a Si dangling bond (backed by three O) near the interface of SiO2 on Si(001) under 1.5% biaxial compression, 3.6 Å into the amorphous SiO2 from interface 2, total charge 0, reaction: Si• + H2 → Si-H + H | RPBE (remark: one path at one site in one model; the same calculation in HSE06 missed its lab check) | energy of the initial state relative to the neutral dangling bond alone and H2 in the gas 0.12 eV | energy of the transition state relative to the neutral dangling bond alone and H2 in the gas 0.66 eV | energy of the final state relative to the neutral dangling bond alone and H2 in the gas 0.66 eV | reaction energy from separated reactants to separated products 0.52 eV